According to rev-vdW-DF2//r2SCAN+rVV10, the removal of one surface atom as AlO(g) on initially bare Al(111), after adsorbing 4.8 O per nm² (0.83 nm² cell) (remark: not checked against measurements; an upper bound) has a lowest-energy removal cost among the sites examined, any ligands taken off the surface of 5.80 eV.
According to r2SCAN+rVV10, the removal of one surface atom as CuI(g) on bare Cu(100) following iodine adsorption, 11.8 × 10¹⁴ cm⁻² I added (in-plane supercell area: 1.01 nm2) (remark: not checked against measurements; a rebuilt layer, which a real surface needn't reach; an upper bound; r2SCAN+rVV10's magnetism here may be an artefact) has a lowest-energy removal cost among the sites examined, any ligands taken off the surface of 2.57 eV.
According to RPBE//r2SCAN+rVV10, the removal of one surface atom as SiBr2(g) on clean p(2×2)-reconstructed Si(100) surface with asymmetric (buckled) dimers after uptake of 13.5 Br atoms/nm² (in-plane supercell area: 1.18 nm2) (remark: not checked against measurements; a rebuilt layer, which a real surface needn't reach; an upper bound) has a lowest-energy removal cost among the sites examined, any ligands taken off the surface of 0.35 eV.
According to HSE06//r2SCAN+rVV10, the removal of one surface atom as GeF(g) on clean p(2×2)-reconstructed Ge(100) surface with asymmetric (buckled) dimers after uptake of 12.5 F atoms/nm² (in-plane supercell area: 1.28 nm2) (remark: not checked against measurements; a rebuilt layer, which a real surface needn't reach; an upper bound) has a lowest-energy removal cost among the sites examined, any ligands taken off the surface of 4.14 eV.
At the rev-vdW-DF2//r2SCAN+rVV10 level, the removal of one surface atom as AlBr3(g) on AlN(0001) with every outermost Al singly capped (NH2:NH3 = 3:1), following NH2 → Br ligand exchange at 9.0 nm⁻² (in-plane supercell area: 1.00 nm2) (remark: not checked against measurements; a rebuilt layer, which a real surface needn't reach; an upper bound; the polar slab has an unscreened field) shows a lowest-energy removal cost among the sites examined, any ligands taken off the surface of 0.80 eV.
At the HSE06//r2SCAN+rVV10 level, the removal of one surface atom as MoF6(g) on MoS2 monolayer with F on 11.5 S sites per nm² (in-plane supercell area: 1.40 nm2) (remark: not checked against measurements; an upper bound) shows a lowest-energy removal cost among the sites examined, any ligands taken off the surface of 11.51 eV.
At the r2SCAN+rVV10 level, the removal of one surface atom as GaCl3(g) on β-Ga2O3(010) prehydroxylated to 5.8 terminal and 5.8 bridging OH per nm² and then covered with 4.4 adsorbed HCl per nm² (in-plane supercell area: 1.37 nm2) (remark: not checked against measurements; an upper bound) shows a lowest-energy removal cost among the sites examined, any ligands taken off the surface of 3.69 eV.
According to rev-vdW-DF2//r2SCAN+rVV10, the removal of one surface atom as AlBr3(g) on initially bare NiAl(110), after adsorbing 4.3 Br per nm² (0.92 nm² cell) (remark: not checked against measurements; an upper bound) has a lowest-energy removal cost among the sites examined, any ligands taken off the surface of 3.17 eV.